monoclinic WTiNb₂O₈ in Cm, monoclinic by r2SCAN meta-GGA -> average distance from the Nb site to its first coordination shell 2.048 Å